Compound, Space group, Case, Functional, Remark, Eigenvalue of the ¹³⁹La hyperfine interaction tensor with the smallest absolute value [MHz], Intermediate-magnitude principal value of the ¹³⁹La hyperfine tensor [MHz], Principal ¹³⁹La hyperfine coupling of largest magnitude [MHz]
A-type lanthanum sesquioxide, -, "(Al(La) + H(i)) complex, charge 0, spin 1/2, about C1 symmetry, nucleus: La with 7 O at 2.33 to 2.80 Å and 1 H at 2.69 Å, with the most spin", HSE06, this charge is never the stable one; the cell is far too small for this state; the isotropic part lacks core polarization, 42.1, 43.0, 74.1
ordered Hf0.5Zr0.5O2, Pc, "(La(Hf) + W(Hf)) complex, polar orthorhombic phase, Hf and Zr in alternate (001) planes, charge -1, spin 1, about C1 symmetry, nucleus: La with 8 O at 2.23 to 2.92 Å, part of the defect, 3.68 Å from the atom with the most spin", HSE06, hardly checked against measurements for such a metal; the isotropic part lacks core polarization, 0.18, 1.06, 2.42